Computed values

Ca₂Si (space group P6₃/mmc); r2SCAN; calculated energy gap 0.0 eV [measured: Ca2Si (Pnma): band gap = 0.9 eV (298 K)]
LuYF₆ (space group P6̄); PBEsol ΔSCF; Stokes shift of the Ce³⁺ emission 0.67 eV
InAlO₃ (space group P6₃/mmc); PBE; density 5.61 g/cc; decomposition energy (negative if stable) 34 meV atom⁻¹; cohesive energy 5.26 eV per atom
Cu Σ5(310) with Y; PBE; work per unit area to separate the interface into two free surfaces 2.85 J/m^2; solute segregation energy ΔE_seg -2.18 eV per solute; embrittling potency -0.614 eV per solute; weakest-bound solute segregation energy -2.18 eV
LaPdGe (space group I4₁md); r2SCAN; magnetic moment per atom 0.0 μB per atom
spinel MgSc₂S₄; r2SCAN+rVV10; magnetic moment per atom 0.0 μB per atom
antifluorite Li₂Se (space group Fm3̄m); r2SCAN+rVV10; formation energy -1.4 eV per atom [measured: formation enthalpy = -434.1 kJ/mol (298 K, average of two measurements, calorimetry)]
Sc₂Rh₅B₂Te (space group P4/mbm); r2SCAN; density 8.93 g/cc; decomposition energy (negative if stable) 63 meV atom⁻¹; cohesive energy 5.78 eV per atom; DOS at the Fermi level 0.51 per eV per atom
RbAcMo₂O₈ (space group I4/m); r2SCAN; density 5.06 g/cc; decomposition energy (negative if stable) 23 meV atom⁻¹; cohesive energy 5.80 eV per atom
BaPdSn₃ (space group I4mm); r2SCAN+rVV10; magnetic moment per atom 0.0 μB per atom
Tl₂TiO₃ (space group Cmc2₁); r2SCAN; formation energy -2.0 eV per atom
Zr2Au (space group I4/mmm); r2SCAN+rVV10; magnetic moment per atom 0.0 μB per atom